DFT results

At the r2SCAN+rVV10 level, TiO2 (anatase, 8 f.u.) with Ga on 2 of the Ti sites and Cl on 2 of the O sites (stress-free P21 structure, lowest-energy arrangement identified) (remark: not checked against measurements; the anatase cell is probably only metastable) shows an average length of the bonds to titanium of 1.918 angstrom, a minimum first-shell bond length R_min of Ti of 1.729 angstrom, an ECoN(Ti) of 5.1, a max. Ti displacement from ideal site of 0.45 angstrom, an average length of the bonds to gallium of 1.864 angstrom and a minimum first-shell bond length R_min of Ga of 1.827 angstrom.

At the CCSD(T) with measured sublimation enthalpies level, the reaction MoOCl4(g) + 3/2 N2H4(g) → Mo(s) + 3/2 N2(g) + 4 HCl(g) + H2O(g) shows a reaction enthalpy ΔH at T = 298 K of -2.38 eV.

According to optB86b-vdW on r2SCAN geometries, vacancy-mediated gold diffusion in cobalt disilicide (CoSi2) (Fm-3m, #225) (on the Si sublattice, in a pair with one Si vacancy) (remark: not checked against measurements; activation energies built on it missed their lab check) has a migration energy for three-dimensional diffusion of 1.22 eV and a peak energy of the highest impurity–vacancy exchange step, measured from the most strongly bound impurity–vacancy pair of 1.22 eV.

According to scalar-relativistic CCSD(T), a free pair of neutral titanium and xenon atoms (head-on approach along the lowest potential curve found, at the stated c.m. energy) (remark: not checked against measurements; less sure, as one determinant describes the pair poorly) has an internuclear separation at closest approach for E = 3 eV of 2.183 angstrom and an internuclear separation at closest approach for E = 10 eV of 1.822 angstrom.

According to r2SCAN+rVV10, dicobalt hexacarbonyl tert-butylacetylene adsorbed on fluorinated β-Ga2O3(010), with 2.9 terminal F and 8.7 bridging F per nm² (0.73 intact molecules per nm²) (remark: the surface is metastable, as it has a lower form) has a shortest O-Ga bond length between adsorbate and surface of 2.17 angstrom, a largest change in Co-C bond length on adsorption of -0.032 angstrom and a largest change in C-O bond length on adsorption of 0.019 angstrom.

At the r2SCAN on r2SCAN+rVV10 geometries level, a surface O atom (bonded to Si, and to V of the adsorbate; 0.1 Å above the adsorbate-free surface's top heavy atom) beside the adsorbed product of the step O-H* + VOCl3 → O-VOCl2* + HCl on α-cristobalite SiO2(101) with 4.9 single silanols per nm² (coverage 0.61 per nm²) (remark: the product may have lower forms) shows a Q_Bader of O (ground state) of -1.25 e and a Bader charge of O with the core hole (hole charge included) of -0.77 e.

According to DD-PBE0, H_O in low-density a-InGaZnO4 (5.53 g/cm³) (remark: a learned potential made the glass; not checked against measurements; some of its traps are shallow in r2SCAN, and may ionise in a larger cell) has a standard deviation of the (+1/-1) charge transition level over sites of 0.29 eV and a standard deviation of the (+1/-1) charge transition level over sites, after any downhill hop in each charge state of 0.26 eV.

At the harmonic transition-state theory on optB88-vdW//rev-vdW-DF2 level, the formation of Hacac* and Rh(acac)* from Rh(acac)2* and H* on Rh(211) (Hacac: acetylacetone (enol), acac: acetylacetonate) (remark: the same calculation in rev-vdW-DF2 missed its lab check on barriers; only an estimate, as no saddle converged) shows a log₁₀(k_1/s⁻¹), forward step, per site with θ = 1 for each adsorbed reactant, T = 200 °C of -4.9, a log₁₀(k_1/s⁻¹), forward step, per site with θ = 1 for each adsorbed reactant, T = 300 °C of -1.9, a log₁₀(k_1/s⁻¹), forward step, per site with θ = 1 for each adsorbed reactant, T = 400 °C of 0.3 and a lg(k_rev/s⁻¹) at 300 °C, site-normalised, unit coverages of -0.9.

At the ωB97M-V//ωB97X-D3(BJ) level, gaseous ZnCl(NCMe) (name: (acetonitrile)chlorozinc) (remark: not checked against measurements) shows an electron affinity (adiabatic, anion in loosely held pieces) of 2.24 eV.

According to CCSD(T)//PBE0-D3(BJ), the gas-phase reaction [Ti(OH)4]2 → 2 Ti(OH)4 (remark: not checked against measurements) has a 298 K dissociation enthalpy of 104.4 kJ mol⁻¹.

According to DFT-PBEsol, calcium-doped o-HfO2 (Pbcn), dopant content 3.12% of cation sites, compensating oxygen-vacancy content 1.56% of oxygen sites (epitaxial constraint: polar phase (111), biaxial strain +3%, orientation of lowest energy for this phase, 1 SQS, Hf31CaO63) (remark: not checked against measurements) has a smallest of the three pseudocubic lattice parameters of 5.028 angstrom, an intermediate pseudocubic lattice parameter of 5.196 angstrom and a longest pseudocubic lattice parameter of 5.545 angstrom.

According to transition-state theory on rev-vdW-DF2//r2SCAN+rVV10, pyrrole adsorbed on a-Si3N4 slab terminated by NH2 (4.3 nm⁻²) and NH (4.3 nm⁻²) (1.16 nm² of surface per supercell) (remark: not checked against measurements; one patch of a glass that a learned potential made; the slab has a lower form) has an Arrhenius parameter E_a of molecular desorption at 250 °C of 0.61 eV, a log10 k_des (k_des in s⁻¹) for desorption of the intact molecule at 150 °C of 8.8, a log10 k_des (k_des in s⁻¹) for desorption of the intact molecule at 250 °C of 10.3, a log10 k_des (k_des in s⁻¹) for desorption of the intact molecule at 350 °C of 11.2 and a log10 k_des (k_des in s⁻¹) for desorption of the intact molecule at 450 °C of 11.9.

According to PBE0-D3(BJ)//ωB97X-D3(BJ), gaseous CHF2Cl (name: chlorodifluoromethane) (remark: not checked against measurements; not a one-electron transition, so may not be a spectrum's first strong band) has a vertical photodetachment energy of the anion (loosely associated fragments) of 3.85 eV.

At the DFT-HSE06 level, the aluminum–vacancy complex (Al(Zn)–V(Zn)) in zincite (zinc monoxide) (charge 0, spin 1/2, about C1 symmetry, nucleus: Al with 4 O at 1.73 to 1.80 Å, part of the defect, 5.26 Å from the atom with the most spin) shows a quadrupole coupling constant C_Q(²⁷Al) of -6.19 MHz, an EFG asymmetry parameter η of 0.12 and an atomic spin population (Voronoi partitioning) of 0.000 electrons.

At the ωB97X-D3(BJ) level, the gas-phase ligand exchange MoH2Cp2 + Al(CH3)3 → MoH(CH3)Cp2 + AlH(CH3)2 shows a distance between the newly bonded Mo and C atoms in the first product of 2.23 angstrom, a MBO(Mo–C) for the new bond in the first product of 0.96, a partial atomic charge (Hirshfeld) on Mo in product 1 of 0.42 e, a r(Al–H) for the bond formed in the second product of 1.59 angstrom, a MBO(Al–H) for the new bond in the second product of 0.94 and a Hirshfeld charge at the Al center of the second product of 0.55 e.

At the LDA on r2SCAN+rVV10 geometries level, a wurtzite Zn0.67Mg0.33O(0001) film sandwiched between two Ir(111) electrodes under short-circuit boundary conditions (MFM stack with abrupt interfaces, single-domain FE of 8 cation layers, lower-fraction cation in ordered zigzag chains, FCC iridium strained to the FE lattice) (remark: the same calculation in r2SCAN+rVV10 missed its lab check; a band edge is near the Fermi level in r2SCAN+rVV10, so carriers may spill into the film; includes any change in the interface's bonding) shows an n-type Schottky barrier for P away from the electrode relative to P toward it of -0.85 eV.

According to RPBE on r2SCAN+rVV10 geometries, single Pt atom on a pristine 2D InSe sheet, one monolayer thick and freestanding (remark: the same calculation in r2SCAN+rVV10 missed its lab check) has a −ΔE_ads at the most stable site, relative to the free atom of 4.53 eV and an energy at the penetration transition state, referenced to the free atom of -2.49 eV.

According to optB88-vdW//rev-vdW-DF2, the reaction RuO(dmpd)* → Ru(dmpd)* + O* on Ru(10-11) (dmpd: 2,4-dimethylpentadienyl) (remark: the same calculation in rev-vdW-DF2 missed its lab check) has an E_TS − E_IS, with the adsorbed reactant as initial state of 0.23 eV.

According to optB88-vdW//rev-vdW-DF2, the reaction NH3* + Br* → NH2* + HBr* on Si-terminated tetragonal MoSi2(112) (remark: the same calculation in rev-vdW-DF2 missed its lab check; a lower minimum lies just before the saddle) has an E_a relative to separately adsorbed reactants of 1.19 eV.

At the r2SCAN+rVV10 level, H2 adsorbed on a full inhibitor layer of pyridine (bound by pyridine → C5H4N* + ½ H2; 4.7 per nm²) on bare W(110) (1.48 nm² cell) shows a supercell dipole moment change due to adsorption, positive when the positive end points to the vacuum of -0.01 e Å, an adsorption-induced change in work function, ΔW of 0.02 eV and a ΔE_ZPE of adsorption of 0.05 eV.

According to rev-vdW-DF2, 1H-TaS2 monolayer, free-standing, with one top-side S point vacancy and one Sr atom (remark: not checked against measurements) has a penetration barrier from above, relative to the landing site of 5.47 eV and a bottom-to-top penetration barrier (E_b) from the as-landed adsorbed state of 5.47 eV.

According to r2SCAN-D4//ωB97X-D3(BJ), the gas-phase electron-impact dissociative ionization e + RuOCl4 → RuOCl3⁺ + Cl + 2e (remark: not checked against measurements) has a thermodynamic threshold energy at 0 K of 11.08 eV.

According to one-shot HSE06 on r2SCAN+rVV10 orbitals and geometries, a freestanding (101)-oriented tetragonal HfO2 (P42/nmc) thin film with a thickness of 6 cation layers (indexed on a 3.6 × 3.6 × 5.2 Å cell, bare, doped with 1 Al for Hf and 1 F for O per 45 Å² cell, dopants in the outermost cation layer) (remark: the same calculation in r2SCAN+rVV10 missed its lab check; the doped film is only metastable; the doped film is only metastable with the dopants in the middle) has a solute segregation energy E_segr from the film's mid-thickness (negative for favourable segregation) of -1.157 eV per Al.

According to rev-vdW-DF2, the conversion of adsorbed AlH3Br and adsorbed TiBr3 into adsorbed TiHBr3 and adsorbed AlH2Br on Al-terminated Al3Ti(110) (remark: this method missed its lab check; the program warned about an electronic state; no saddle was found on the path) has a maximum energy along the proposed reaction path, relative to the separately adsorbed reactants of 0.21 eV.

At the transition-state theory on r2SCAN+rVV10 level, the reaction O-H* + AlMe3 → O-AlMe2* + CH4 (AlMe3 = trimethylaluminium) at a full inhibitor layer of acetic acid (bound by AcOH + OH* → C2H3O2* + H2O; 5.4 per nm²), less one molecule per cell, on amorphous Al2O3 surface with an OH density of 7.2 nm⁻² (1.11 nm² supercell, gas pressure 10 Pa) (remark: not checked against measurements; one patch of a glass that a learned potential made; the reference layer relaxed to a lower form; the slab has a lower form; with estimated vibrations) shows a k_B T² d ln k_des/dT for the gaseous product at 250 °C of 0.02 eV, a log10 of the prefactor of desorption of the gaseous product in s⁻¹ at 250 °C of 13.1 and a lg(k_des/s⁻¹) for gaseous product desorption, T = 250 °C of 12.9.

At the ωB97M-V/SMD//B3LYP-D4 level, TS2 of aqueous Si-N scission by H2PO4⁻ (silicon nitride modeled as the cluster Si(NH2)2F-NHSiH3) (3 further explicit waters, etchant at 1 mol/L, associative path; at this point: H transfer) shows a Wiberg index of the scissile Si–N bond to the leaving group of 0.56, an IAO charge on the central Si atom of 1.81 e and an IAO atomic charge on the departing N atom of -1.07 e.

At the r2SCAN+rVV10//rev-vdW-DF2 level, *SiCl(CH3)3 → *Si(CH3)3 + *Cl over Cu(111) (remark: not checked against measurements) shows a reaction energy at infinite separation of the adsorbed species of -0.44 eV.

According to transition-state theory on ωB97M(2)//PBE0-D3(BJ), the gas-phase reaction MoOF4 + H2 → Mo(O)HF3 + HF (remark: not checked against measurements) has a common logarithm of the pseudo-unimolecular rate constant in s⁻¹ at 200 °C with the co-reactant at 100 Pa of -14.1, a common logarithm of the pseudo-unimolecular rate constant in s⁻¹ at 300 °C with the co-reactant at 100 Pa of -10.9 and a common logarithm of the pseudo-unimolecular rate constant in s⁻¹ at 400 °C with the co-reactant at 100 Pa of -8.6.

At the RPBE level, a Ga dangling bond (backed by three N) near the interface of HfO2 on GaN(0001) (0.7 Å into the GaN from interface 1, the Ga face, (0001), of GaN against HfO2, total charge 0, reaction: Ga• + H2 → Ga-H + H) (remark: one path at one site in one model; the end was held apart, and is no minimum; the released atom ends up bonded, not free; not checked against measurements) shows a reaction energy of 0.98 eV.

At the transition-state theory with Eckart tunneling on r2SCAN-D4//ωB97X-D3(BJ) level, the gas-phase abstraction Ir(EtCp)(chd) + H → Ir(cyclo[C(CH2CH2)CHCHCHCH])(chd) + H2 (chd: 1,3-cyclohexadiene) (remark: not checked against measurements) shows a log10 k at 100 °C (high-pressure limit, k in cm³ molecule⁻¹ s⁻¹) of -12.3, a log10 k at 200 °C (high-pressure limit, k in cm³ molecule⁻¹ s⁻¹) of -12.0, a log10 k at 300 °C (high-pressure limit, k in cm³ molecule⁻¹ s⁻¹) of -11.8 and a log10 k at 400 °C (high-pressure limit, k in cm³ molecule⁻¹ s⁻¹) of -11.6.

According to DFT-r2SCAN, C trapped at a vacancy of Al in NiAl (Pm-3m) (remark: not checked against measurements; the lone vacancy reconstructs, with one Ni atom moved from its own site to a site of Al) has a base-10 logarithm of the number of vacancies per host atom needed to bind half of the carbon atoms at 100 °C of -17.9, a base-10 logarithm of the number of vacancies per host atom needed to bind half of the carbon atoms at 400 °C of -9.9 and a base-10 logarithm of the number of vacancies per host atom needed to bind half of the carbon atoms at 800 °C of -6.3.

According to ωB97M-V//r2SCAN+rVV10, the ligand transfer F* + Si(CH3)4 → CH3* + SiF(CH3)3, which hands CH3 to a top Hf atom (originally bonded to 5 F and 3 O) on fluorinated monoclinic HfO2(-111) surface at a F coverage of 18.3 nm⁻² (periodic surface cell, 1.31 nm² in area) (remark: r2SCAN+rVV10 missed its lab check on barriers; a higher saddle may lie on the way; other bonds change too; the starting site has a lower form; the surface is metastable, as it has a lower form) has a reaction barrier with respect to the adsorbed reactant of 1.47 eV, a TS energy relative to separated reactants of 1.03 eV and a reverse activation barrier relative to the adsorbed products of 0.91 eV.